## Li2Pd3Zn (P4/mmm)
DFT (PBEsol) results
incompressibility: 105 GPa

## B4CO4 (I-4)
PET-OMAD-S (machine-learned potential) results
incompressibility: 246 GPa

## Rb4AuBr3 (Cmmm)
PET-OMat-S (machine-learned potential) results
incompressibility: 10 GPa

## CdHg2Zn2Se5 (R3m)
Stillinger-Weber (force field) results
incompressibility: 58 GPa

## CdHgZn4S4Se2 (Cm)
SevenNet-l3i5 (machine-learned potential) results
incompressibility: 58 GPa

## Y6ZnAg (I4/mmm)
MACE-MPA-0 (machine-learned potential) results
incompressibility: 44 GPa

## In2AlP2As (P3m1)
PET-MAD-S 1.6 (machine-learned potential) results
incompressibility: 66 GPa

## Ba2Sb2O5 (P21/c)
DFT (PBEsol) results
incompressibility: 60 GPa

## Ag2HgSnS4 (I-42m)
DFT (PBEsol) results
incompressibility: 62 GPa

## Sn4Te5 (I4/m)
MACE-MPA-0 (machine-learned potential) results
incompressibility: 27 GPa

## In6AlSb7 (I-4m2)
DFT (PBEsol) results
incompressibility: 44 GPa

## Cs2NaAlBr6 (Fm-3m)
hybrid DFT (HSE06) results
incompressibility: 17 GPa

## Ag2GaBSSe3 (P1)
PET-OMat-S (machine-learned potential) results
incompressibility: 58 GPa

## Pt3Au6ZnHg2 (Cmm2)
DFT (PBEsol) results
incompressibility: 164 GPa

## LaAgMg5 (P4/mmm)
PET-OMAD-S (machine-learned potential) results
incompressibility: 39 GPa

## A15 Mo3Pt (Pm-3n)
DFT (PBEsol) results
incompressibility: 291 GPa

## CdIn2SiO6 (R3)
MACE-MPA-0+D3(BJ) (machine-learned potential) results
incompressibility: 162 GPa

## ZrSn2S3Se3 (P3m1)
rVV10 results
incompressibility: 36 GPa

## MgMn3STe3 (C2)
PET-OMat-S (machine-learned potential) results
remark: doubtful
incompressibility: 41 GPa

## Be4IrAl (F-43m)
DFT (PBEsol) results
incompressibility: 190 GPa

## β-TaNO (P21/c)
PET-OMAD-S (machine-learned potential) results
incompressibility: 280 GPa

## Ti2PdTe3Se3 (R3)
rVV10 results
incompressibility: 33 GPa

## NaLi2S9 (Imm2)
DFT (PBEsol) results
incompressibility: 24 GPa

## Ba2SrNP (P4/mmm)
DFT (PBEsol) results
incompressibility: 46 GPa

## Y2ScAlN4 (Pmmm)
DFT (PBEsol) results
incompressibility: 187 GPa

## SiWO5 (C2/c)
SevenNet-0 (machine-learned potential) results
incompressibility: 70 GPa

## WGe2 (I4/mmm)
DFT (PBEsol) results
incompressibility: 192 GPa

## ordered In0.8Ga0.2N (R-3m)
PET-MAD-S 1.6 (machine-learned potential) results
incompressibility: 196 GPa

## zircon (ZrSiO4)
DFT (PBEsol) results
incompressibility: 221 GPa
experimental value: bulk modulus 227.9 GPa (zircon, single crystal, 298 K, adiabatic, nonmetamict)

## KCaCoH6 (F-43m)
DFT (PBEsol) results
incompressibility: 41 GPa

## Cu2MgSiS4 (I-42m)
PET-OMAD-S (machine-learned potential) results
incompressibility: 81 GPa

## CaCd2Al2Se6 (P1)
DFT (PBEsol) results
incompressibility: 30 GPa